Calculated properties

[r²SCAN+rVV10] bare Pt(111) surface, tricarbonyl(1,3-cyclohexadiene)ruthenium adsorbed, lateral cell area: 1.07 nm² (remark: its electronic state is in doubt; the adsorbed molecule has a nearly broken bond): d_min(C_molecule–Pt_surface) = 1.93 Å, d_min(Ru_molecule–Pt_surface) = 2.76 Å, percentage elongation of the most stretched Ru-C bond of the adsorbate = 27 %, Bader charge of the adsorbate = 0.23 e